Calculated properties

| Crystal | Case | Theory | Remark | Result |
|---|---|---|---|---|
| (0001)-oriented α-Al2O3 with its surface hydroxylated to 15.3 bridging OH per nm² | surface O atom (bonded to H and 2 Al, and to Zr of the adsorbate; donating 2 H bonds to O; level with the adsorbate-free surface's top heavy atom; one of 3 alike) beside intact adsorbed Zr(OMe)4, 0.73 nm⁻² coverage | r2SCAN ΔSCF on r2SCAN+rVV10 geometries | its lab check passed, but had no case like this | core-level O 1s binding energy (from the vacuum level of the adsorbate-free surface, calibrated to one measured line) 535.77 eV; core-level O 1s binding-energy shift (relative to the substrate's own line) 1.53 eV; initial-state part of the O 1s shift (relative to the substrate's own line) 1.06 eV; final-state (screening) part of the O 1s shift (relative to the substrate's own line) 0.47 eV |
| clean amorphous HfO2 | O atom (in CH3O; bonded to C, and to Hf of the surface) of reacted MeOH (split into CH3O (on Hf) and H (on O)), 0.84 nm⁻² coverage | r2SCAN ΔSCF on r2SCAN+rVV10 geometries | its lab check passed, but had no case like this; one small patch, and a learned potential made the glass; other products may be lower | core-level O 1s binding energy (from the vacuum level of the adsorbate-free surface, calibrated to one measured line) 536.02 eV; core-level O 1s binding-energy shift (relative to the substrate's own line) 0.42 eV; initial-state part of the O 1s shift (relative to the substrate's own line) -0.26 eV; final-state (screening) part of the O 1s shift (relative to the substrate's own line) 0.68 eV |
| hydroxyl-covered monoclinic ZrO2(001) with a bridging OH density of 7.5 × 10¹⁴ cm⁻² | surface O atom (bonded to H and 2 Zr, and to Zr of the adsorbate; level with the adsorbate-free surface's top heavy atom) beside the adsorbed product of the step O-H* + Zr(NMe2)4 → O-Zr(NMe2)3* + HNMe2, 0.93 nm⁻² coverage | HSE06 ΔSCF on r2SCAN+rVV10 geometries | its lab check passed, but had no case like this; the product may have lower forms | core-level O 1s binding energy (from the vacuum level of the adsorbate-free surface, calibrated to one measured line) 536.92 eV; core-level O 1s binding-energy shift (relative to the substrate's own line) 1.87 eV |
| silanol-terminated SiO2 (α-cristobalite, (101) face) with 4.9 single ≡Si–OH sites per nm² | surface O atom (bonded to Si, and to V of the adsorbate; 0.1 Å above the adsorbate-free surface's top heavy atom) beside the adsorbed product of the step O-VOCl2* + H2O → O-VOCl(OH)* + HCl (earlier: VOCl3 binds at O-H and loses Cl as HCl), 0.61 nm⁻² coverage | HSE06 ΔSCF on r2SCAN+rVV10 geometries | its lab check passed, but had no case like this; the product may have lower forms | core-level O 1s binding energy (from the vacuum level of the adsorbate-free surface, calibrated to one measured line) 537.59 eV; core-level O 1s binding-energy shift (relative to the substrate's own line) -0.37 eV |